ordered In$_{0.5}$Al$_{0.5}$N (R$\bar{3}$m), (11$\bar{2}$0) surface plane, 6.2 Å thick film / r2SCAN+D4 (remark: doubtful) / work function 4.75 eV